First-principles data

Al (Fm-3m, No. 225), interstitial hydrogen, another low site, H next to 6 Al, 1.99 Å from the nearest ideal Al site by r2SCAN -> d_min(H-Al) 2.03 Å
CuAl2 (I4/mcm, No. 140), substitutional-interstitial Ti-H pair (Ti on the Al site), θ phase structure, 96-site supercell, 3.87 Å apart, sharing 1 host neighbour, H beside 2 Al by r2SCAN -> d_min(H-Al) 1.64 Å
Ti2AlN (P6_3/mmc, No. 194), migration of the hydrogen interstitial, at the highest saddle for diffusion within the (001) plane, H next to 1 Al and 2 Ti by r2SCAN -> d_min(H-Al) 1.67 Å, d_min(H-Ti) 1.79 Å, distance between the H atom and the closest Al site of the perfect lattice 1.48 Å, hydrogen hopping distance 1.77 Å
NbAl3 (I4/mmm, No. 139), migration of the hydrogen interstitial, at the highest saddle for diffusion in three dimensions, H next to 2 Al by r2SCAN -> d_min(H-Al) 1.67 Å, distance between the H atom and the closest Al site of the perfect lattice 1.44 Å, hydrogen hopping distance 1.84 Å
Σ5 (310)[001] symmetric tilt CSL boundary of an L1_2 Al3Sc bicrystal with hydrogen in interstitial boundary sites, 0.95 solute atoms per nm² by r2SCAN -> minimum H–Al separation 1.88 Å, minimum H–Sc separation 2.03 Å, expansion normal to the boundary relative to the clean boundary 0.02 Å